Simulation summary

compound & symmetry & case & functional & remark & result & observed \\
\hline
BaCdS2 & Pnma & - & r²SCAN+rVV10 & - & E$_{form}$ -1.6 eV per atom & - \\
CoIn$_{2}$ & Fm$\bar{3}$m, No. 225 & - & derived from PBEsol and from the RPA on formation and cohesion (on r²SCAN's orbitals) & - & RPA formation energy minus that of the density functional 0.00 eV per atom & - \\
potassium gallium hydride (KGaH$_{4}$) & Pnma, No. 62 & - & DFT (r2SCAN) & - & elastic shear modulus 7 GPa; modulus of elasticity 19 GPa & - \\
Co20Al3B6 & Fm-3m & - & DFT (r2SCAN) & - & bulk modulus 219 GPa & - \\
CoAl$_{5}$ & I4/mcm, No. 140 & - & DFT (r2SCAN) & - & bulk modulus 110 GPa & - \\
Ga$_{2}$Se$_{2}$S & Imm2, No. 44 & - & hybrid DFT (HSE06) & - & computed E$_{g}$ (direct) 2.48 eV & - \\
strontium digallide (SrGa$_{2}$) & P6/mmm, No. 191 & - & DFT (r2SCAN) & - & bulk modulus 48 GPa & - \\
MgV2O5 & Cmcm & - & hybrid DFT (HSE06) & - & net magnetic moment μ 0.0 μ_B/atom & - \\
BaLa$_{2}$Ta$_{2}$N$_{6}$ & I4/mmm, No. 139 & - & DFT (r2SCAN) & - & density ρ 8.05 g/cm3; formation energy with respect to competing phases 25 meV atom⁻¹; cohesive energy 6.45 eV per atom; density of states at the Fermi level 0.04 per eV per atom & - \\
NiAsO$_{3}$ & P2$_{1}$/c, No. 14 & (0 1 0)-oriented surface & r²SCAN+U & - & surface formation energy 0.2 J/m2 & - \\
Fe3CoGa & Cm & - & r²SCAN+rVV10 & - & volume per atom 12 Å³ per atom & - \\
Ga$_{2}$GeSe & I$\bar{4}$2d, No. 122 & (1 1 2)-oriented surface & r²SCAN+rVV10 & - & surface formation energy 0.9 J/m2 & - \\
Cu$_{3}$Ni$_{4}$ZrO$_{12}$ & Im$\bar{3}$, No. 204 & - & DFT (r2SCAN) & - & volume per atom 9 Å³ per atom & - \\
CHCl3 & Pnma & - & r²SCAN+rVV10 & - & bulk modulus 10 GPa & - \\
NaAgAl$_{2}$Se$_{4}$ & I$\bar{4}$, No. 82 & - & hybrid DFT (HSE06) & - & computed E$_{g}$ (direct) 2.90 eV; computed E$_{gap}$ with SO coupling 2.79 eV & - \\
trigonal selenium & - & (10$\bar{1}$0)-oriented surface & r²SCAN+rVV10 & - & surface formation energy 0.2 J/m2 & Se (P3121): mean surface energy 0.291 J/m² (sessile drop) \\
Mg3ZnTe4 & P-43m & - & HSE06, with r²SCAN's spin-orbit correction & - & computed absorber band gap in the cell 2.56 eV & - \\
Ti$_{3}$Ni$_{4}$As$_{4}$ & Immm, No. 71 & - & DFT (r2SCAN) & the magnetic order is undecided & net magnetic moment μ 0.1 μ_B/atom & - \\
alpha-Zr$_{2}$N$_{2}$S & - & - & AFQMC on cohesion (with the RPA's size correction) & - & cohesive energy from auxiliary-field quantum Monte Carlo 6.98 eV per atom; proportion of the cohesion energy arising from correlation effects 39 % & - \\
Ga$_{2}$GeO$_{5}$ & Pnnm, No. 58 & - & DFT (r2SCAN) & - & net magnetic moment μ 0.0 μ_B/atom & - \\
FeVSbO6 & P42nm & - & r²SCAN+U & - & volume per atom 11 Å³ per atom & - \\
rock-salt ZnS & Fm-3m & - & DFT (r2SCAN) & - & E$_{form}$ -0.7 eV per atom & ZnS (zincblende, F-43m): formation enthalpy -206 kJ/mol, or -1.068 eV/atom (298.15 K) \\
Ti$_{2}$TaGe$_{2}$ & P4/mbm, No. 127 & - & DFT (r2SCAN) & - & density ρ 8.75 g/cm3; formation energy with respect to competing phases -1 meV atom⁻¹; cohesive energy 5.66 eV per atom; density of states at the Fermi level 0.43 per eV per atom & - \\
Ba$_{2}$CuMn$_{2}$F$_{14}$ & C2/c, No. 15 & (1 1 $\bar{1}$)-oriented surface & r²SCAN+U & - & surface formation energy 0.3 J/m2 & - \\
TbPtIn$_{5}$ & P4/mmm, No. 123 & - & linear response in r²SCAN & - & λ$_{ep}$ (r2SCAN) 0.42 & - \\
zirconium digermanide (ZrGe$_{2}$) & Cmcm, No. 63 & - & DFT (r2SCAN) & - & bulk modulus 117 GPa & - \\
Ca$_{3}$NbO$_{6}$ & R$\bar{3}$, No. 148 & (10$\bar{1}$0)-oriented surface & DFT (r2SCAN) & - & surface formation energy 0.5 J/m2 & - \\
spinel zinc gallate & - & - & DFT (r2SCAN) & - & density ρ 6.18 g/cm3; formation energy with respect to competing phases -54 meV atom⁻¹; cohesive energy 4.66 eV per atom & density 6.1544 g/cm³ \\
AgCuZnSnTe$_{4}$ & I$\bar{4}$, No. 82 & - & DFT (r2SCAN) & - & E$_{form}$ -0.3 eV per atom & - \\
Mg$_{7}$Al$_{22}$O$_{40}$ & Cm, No. 8 & - & DFT (r2SCAN) & - & E$_{form}$ -3.2 eV per atom & - \\
MgBe$_{2}$Te$_{3}$ & Cc, No. 9 & - & hybrid DFT (HSE06) & - & computed E$_{g}$ (direct) 3.13 eV; computed E$_{gap}$ with SO coupling 2.50 eV & - \\
Rb$_{2}$Sn$_{2}$O$_{3}$ & R$\bar{3}$m, No. 166 & - & r²SCAN+rVV10 & - & net magnetic moment μ 0.0 μ_B/atom & - \\